Calculated properties

crystal  space group  method  result
alpha-Sn<sub>4</sub>Ir  -  r2SCAN meta-GGA  average vibrational frequency of the iridium atoms 116 cm⁻¹; average vibrational frequency of the tin atoms 117 cm⁻¹
orthorhombic barium strontium silicide (BaSrSi)  Pnma, no. 62  r2SCAN meta-GGA  mean phonon frequency 114 cm⁻¹; Debye temperature from the mean phonon frequency 219 K; widest gap in the phonon density of states 30 cm⁻¹; ZPE 21.2 meV/atom; specific heat c<sub>v</sub> at 298 K 0.287 kJ/(kg K)
trigonal magnesium zinc oxide (MgZn<sub>7</sub>O<sub>8</sub>)  P3m1, no. 156  r2SCAN meta-GGA  average vibrational frequency of the magnesium atoms 357 cm⁻¹; average vibrational frequency of the zinc atoms 185 cm⁻¹; average vibrational frequency of the oxygen atoms 451 cm⁻¹
CsHS2O7  P-1  r2SCAN meta-GGA  average vibrational frequency of the cesium atoms 54 cm⁻¹; average vibrational frequency of the hydrogen atoms 1565 cm⁻¹; average vibrational frequency of the sulfur atoms 656 cm⁻¹; average vibrational frequency of the oxygen atoms 503 cm⁻¹
rhombohedral barium mercury oxide (BaHgO<sub>2</sub>)  R-3m, no. 166  r2SCAN meta-GGA  average vibrational frequency of the barium atoms 98 cm⁻¹; average vibrational frequency of the mercury atoms 86 cm⁻¹; average vibrational frequency of the oxygen atoms 352 cm⁻¹
monoclinic GeIrSe  P2<sub>1</sub>, no. 4  r2SCAN meta-GGA  average vibrational frequency of the germanium atoms 202 cm⁻¹; average vibrational frequency of the iridium atoms 152 cm⁻¹; average vibrational frequency of the selenium atoms 205 cm⁻¹
rhombohedral LaMo<sub>3</sub>B<sub>4</sub>O<sub>12</sub>  R32, no. 155  r2SCAN+U  average vibrational frequency of the lanthanum atoms 121 cm⁻¹; average vibrational frequency of the molybdenum atoms 226 cm⁻¹; average vibrational frequency of the boron atoms 898 cm⁻¹; average vibrational frequency of the oxygen atoms 503 cm⁻¹
L12 NbZn3  Pm-3m  r2SCAN meta-GGA  average vibrational frequency of the niobium atoms 192 cm⁻¹; average vibrational frequency of the zinc atoms 157 cm⁻¹
monoclinic calcium cobalt oxide (Ca<sub>5</sub>CoO<sub>6</sub>)  C2/m, no. 12  r2SCAN+U  average vibrational frequency of the calcium atoms 248 cm⁻¹; average vibrational frequency of the cobalt atoms 143 cm⁻¹; average vibrational frequency of the oxygen atoms 352 cm⁻¹
La3WO6(BO3)  P63  r2SCAN meta-GGA  average vibrational frequency of the lanthanum atoms 134 cm⁻¹; average vibrational frequency of the tungsten atoms 197 cm⁻¹; average vibrational frequency of the boron atoms 894 cm⁻¹; average vibrational frequency of the oxygen atoms 437 cm⁻¹
hexagonal lithium barium arsenide (LiBaAs)  P-6m2, no. 187  r2SCAN+rVV10  average vibrational frequency of the lithium atoms 341 cm⁻¹; average vibrational frequency of the barium atoms 80 cm⁻¹; average vibrational frequency of the arsenic atoms 116 cm⁻¹
orthorhombic Ca<sub>2</sub>Si  -  r2SCAN meta-GGA  average vibrational frequency of the calcium atoms 156 cm⁻¹; average vibrational frequency of the silicon atoms 206 cm⁻¹
orthorhombic Li<sub>3</sub>SbS<sub>3</sub>  Pna2<sub>1</sub>, no. 33  r2SCAN meta-GGA  average vibrational frequency of the lithium atoms 287 cm⁻¹; average vibrational frequency of the antimony atoms 123 cm⁻¹; average vibrational frequency of the sulfur atoms 208 cm⁻¹
alpha-NaAsF<sub>6</sub>  -  r2SCAN meta-GGA  average vibrational frequency of the sodium atoms 186 cm⁻¹; average vibrational frequency of the arsenic atoms 351 cm⁻¹; average vibrational frequency of the fluorine atoms 348 cm⁻¹
ZnNi4O5  C2/m  r2SCAN+U  average vibrational frequency of the zinc atoms 182 cm⁻¹; average vibrational frequency of the nickel atoms 229 cm⁻¹; average vibrational frequency of the oxygen atoms 407 cm⁻¹
quadruple perovskite Al<sub>4</sub>Mn<sub>3</sub>YO<sub>12</sub>  -  r2SCAN+U  average vibrational frequency of the yttrium atoms 158 cm⁻¹; average vibrational frequency of the manganese atoms 271 cm⁻¹; average vibrational frequency of the aluminum atoms 429 cm⁻¹; average vibrational frequency of the oxygen atoms 495 cm⁻¹